Crystal & Functional & Remark & ΔE_max of the proposed path vs. separately adsorbed reactants [eV] \\
\hline
the reaction AlI2* + NiCl2* → AlClI2* + NiCl* on Al-terminated Ni2Al3(10-11) & optB88-vdW//rev-vdW-DF2 & the same calculation in rev-vdW-DF2 missed its lab check; close to its periodic image, so may depend on the cell's size; the barrier may be far too high, as the top wasn't joined to the reactant; no saddle, as the path falls straight to the products & 0.53 \\
the reaction Ti(CH3)Cl3* + H* → Ti(CH3)Cl2* + HCl* on Si/Ti-terminated Ti5Si3(0001) & r²SCAN+rVV10//rev-vdW-DF2 & the same calculation in rev-vdW-DF2 missed its lab check; run without spin, with rev-vdW-DF2's change with spin added; the program warned about an electronic state; probably too high; no saddle, and the path may rise further & 3.59 \\